DFT results

Ba2La2CoTe2O12 (R-3) by r2SCAN+U → density 6.71 g/cc, signed distance to the hull of all other phases (positive above) -6 meV atom⁻¹
TiVO4 (No. 65) by DFT-r2SCAN → density 4.46 g/cc, signed distance to the hull of all other phases (positive above) 36 meV atom⁻¹, cohesive energy (E_coh) 6.39 eV per atom, DOS at the Fermi level 0.08 per eV per atom
ordered LuI1.5Cl1.5 (No. 155) by r2SCAN+rVV10 → density 3.82 g/cc, signed distance to the hull of all other phases (positive above) 51 meV atom⁻¹, cohesive energy (E_coh) 4.21 eV per atom
Ti2N2BrF (No. 2) by r2SCAN+rVV10 → density 3.70 g/cc, cohesive energy (E_coh) 5.70 eV per atom
λ-samarium orthoborate by DFT-PBE → density 5.99 g/cc, signed distance to the hull of all other phases (positive above) 31 meV atom⁻¹
Mn7O8 (No. 225) by r2SCAN+U → density 5.01 g/cc
Ba2Mg4Cd13 (No. 160) by DFT-r2SCAN → density 6.62 g/cc, cohesive energy (E_coh) 1.54 eV per atom, DOS at the Fermi level 0.38 per eV per atom
Cs2NaIrO4 (No. 139) by DFT-r2SCAN → density 5.59 g/cc, cohesive energy (E_coh) 3.94 eV per atom
Ca2CoRu3Si4 (No. 115) by DFT-r2SCAN → density 5.61 g/cc, signed distance to the hull of all other phases (positive above) 19 meV atom⁻¹, cohesive energy (E_coh) 5.35 eV per atom, DOS at the Fermi level 0.51 per eV per atom
LaSBr (lanthanum sulfobromide) (No. 14) by r2SCAN+D4 → density 4.68 g/cc, signed distance to the hull of all other phases (positive above) -9 meV atom⁻¹ [observed: LaSBr (CeSI type, orthorhombic, Pbca): density = 4.72 g/cm³ (X-ray density)]
CrV2O5 (Cc) by DFT-r2SCAN → density 4.83 g/cc, signed distance to the hull of all other phases (positive above) 8 meV atom⁻¹, cohesive energy (E_coh) 5.97 eV per atom, DOS at the Fermi level 0.17 per eV per atom
KAlTiO4 (No. 173) by DFT-r2SCAN → density 2.58 g/cc, signed distance to the hull of all other phases (positive above) 16 meV atom⁻¹, cohesive energy (E_coh) 5.97 eV per atom